Calculations on a 4-atom Au cluster on single-layer hexagonal BN (unreacted with the surface) with HSE06+D3(BJ)//r2SCAN+rVV10 (remark: the same calculation in r2SCAN+rVV10 missed its lab check; the flat form may be barely stable, or a saddle) yield an energy of the heaped or upright form less the flat-lying form of -0.48 eV.
With r2SCAN+rVV10, we obtain for a 6-atom Fe cluster on bare TiN(100) (unreacted with the surface) (remark: this method missed its lab check) an energy of the heaped or upright form less the flat-lying form of -0.22 eV.
With RPBE, we obtain for Rh6/Cu(100) (unreacted with the surface) (remark: the same calculation in r2SCAN+rVV10 missed its lab check) an energy of the heaped or upright form less the flat-lying form of 0.98 eV.
With rev-vdW-DF2, we obtain for Sn_5 on low-temperature (α) cristobalite SiO₂(101), 4.9 F·nm⁻² (unreacted with the surface) (remark: the same calculation in r2SCAN+rVV10 missed its lab check; the flat form isn't level) an energy of the heaped or upright form less the flat-lying form of -0.49 eV.
Calculations on a 3-atom Ir cluster on bare RuAl(110) (unreacted with the surface) with RPBE (remark: the same calculation in r2SCAN+rVV10 missed its lab check) yield an energy of the heaped or upright form less the flat-lying form of 1.26 eV.
With HSE06+D3(BJ)//r2SCAN+rVV10, we obtain for Rh ad-cluster of 6 atoms on a freestanding MoS₂ sheet one layer thick, lacking one in 16 of its top S atoms (unreacted with the surface) (remark: the same calculation in r2SCAN+rVV10 missed its lab check; rests on an intact structure that is metastable against reacting with the surface; the program warned about an electronic state) an energy of the heaped or upright form less the flat-lying form of -0.50 eV.
With RPBE, we obtain for a 6-atom Ti cluster on bare cubic TaN(100), distorted (unreacted with the surface) (remark: the same calculation in r2SCAN+rVV10 missed its lab check; a larger cell may hold a lower, longer shape; rests on an intact structure that is metastable against reacting with the surface; a soft, vacancy-free slab, unlike the real crystal) an energy of the heaped or upright form less the flat-lying form of 0.89 eV.
With GGA-PBEsol, we obtain for Pt_3/m-HfO₂(1̄11) (clean surface) (unreacted with the surface) (remark: the same calculation in r2SCAN+rVV10 missed its lab check) an energy of the heaped or upright form less the flat-lying form of -0.61 eV.
Calculations on monolayer WSe₂ with an adsorbed Ag_4 cluster (unreacted with the surface) with HSE06+D3(BJ)//r2SCAN+rVV10 (remark: the same calculation in r2SCAN+rVV10 missed its lab check; the flat form may be barely stable, or a saddle) yield an energy of the heaped or upright form less the flat-lying form of -0.08 eV.
Calculations on Ru3/W(110) (unreacted with the surface) with GGA-PBEsol (remark: the same calculation in r2SCAN+rVV10 missed its lab check) yield an energy of the heaped or upright form less the flat-lying form of 3.85 eV.
Calculations on a 5-atom Rh cluster on bare β-Si₃N₄(0001) (unreacted with the surface) with GGA-PBEsol (remark: the same calculation in r2SCAN+rVV10 missed its lab check; the surface is metastable, as it has a lower form; the flat form isn't level) yield an energy of the heaped or upright form less the flat-lying form of 1.02 eV.
Calculations on a 4-atom Ta cluster on CH₃-terminated Si(111), with one CH₃ per top-layer Si atom (unreacted with the surface) with GGA-PBEsol (remark: the same calculation in r2SCAN+rVV10 missed its lab check; may include a change of the surface itself; rests on an intact structure that is metastable against reacting with the surface) yield an energy of the heaped or upright form less the flat-lying form of -1.09 eV.